Task: estimate the r²SCAN+rVV10 result for LaGa2Bi in P4/mmm, #123.
Answer: interband contribution to ε_2 at 3 eV 12 and interband contribution to ε_2 at 5 eV 6.7

Q: What does DFT-r2SCAN give for Mg2IrPt in Fm-3m, #225?
A: The interband contribution to ε_2 at 3 eV is 7.6 and the interband contribution to ε_2 at 5 eV is 5.6.

Q: What does DFT-r2SCAN give for LaPdPt in Cmcm, #63?
A: The interband contribution to ε_2 at 3 eV is 14 and the interband contribution to ε_2 at 5 eV is 8.9.

Task: estimate the DFT-r2SCAN result for ZrTi2Ta in P4/mmm, #123.
Answer: interband contribution to ε_2 at 0.5 eV 72, interband contribution to ε_2 at 0.75 eV 49, interband contribution to ε_2 at 1 eV 57, interband contribution to ε_2 at 1.25 eV 36, interband contribution to ε_2 at 1.5 eV 26 and interband contribution to ε_2 at 2 eV 13

Q: What does DFT-r2SCAN give for Rh2GaB2 in I4/mmm, #139?
A: The interband contribution to ε_2 at 0.5 eV is 62, the interband contribution to ε_2 at 0.75 eV is 33, the interband contribution to ε_2 at 1 eV is 18, the interband contribution to ε_2 at 1.25 eV is 8.9, the interband contribution to ε_2 at 1.5 eV is 6.8 and the interband contribution to ε_2 at 2 eV is 6.2.

Q: What does r²SCAN+rVV10 give for Ag3Br2Cl2 in P-1, #2?
A: The interband contribution to ε_2 at 3 eV is 0.21 and the interband contribution to ε_2 at 5 eV is 2.0.

Q: What does DFT-r2SCAN give for Mg6ZnGa5 in Cmmm, #65?
A: The interband contribution to ε_2 at 3 eV is 11 and the interband contribution to ε_2 at 5 eV is 2.0.

Task: estimate the DFT-r2SCAN result for Pd2CuAl in Fm-3m, #225.
Answer: interband contribution to ε_2 at 0.5 eV 38, interband contribution to ε_2 at 0.75 eV 21, interband contribution to ε_2 at 1 eV 10, interband contribution to ε_2 at 1.25 eV 5.9, interband contribution to ε_2 at 1.5 eV 6.3 and interband contribution to ε_2 at 2 eV 10

Q: What does DFT-r2SCAN give for MgTiIrPt in F-43m, #216?
A: The interband contribution to ε_2 at 3 eV is 15 and the interband contribution to ε_2 at 5 eV is 11.

Task: estimate the DFT-r2SCAN result for Ba3InAlGe2 in Imm2.
Answer: interband contribution to ε_2 at 0.5 eV 6.6, interband contribution to ε_2 at 0.75 eV 7.1, interband contribution to ε_2 at 1 eV 12, interband contribution to ε_2 at 1.25 eV 11, interband contribution to ε_2 at 1.5 eV 12 and interband contribution to ε_2 at 2 eV 15

Q: What does DFT-r2SCAN give for Ba2Ag2Au3 in Cmcm, #63?
A: The interband contribution to ε_2 at 0.5 eV is 45, the interband contribution to ε_2 at 0.75 eV is 34, the interband contribution to ε_2 at 1 eV is 26, the interband contribution to ε_2 at 1.25 eV is 29, the interband contribution to ε_2 at 1.5 eV is 21 and the interband contribution to ε_2 at 2 eV is 13.

Task: estimate the DFT-r2SCAN result for Ti4NbC4 in I4/m.
Answer: interband contribution to ε_2 at 0.5 eV 34, interband contribution to ε_2 at 0.75 eV 20, interband contribution to ε_2 at 1 eV 22, interband contribution to ε_2 at 1.25 eV 29, interband contribution to ε_2 at 1.5 eV 25 and interband contribution to ε_2 at 2 eV 23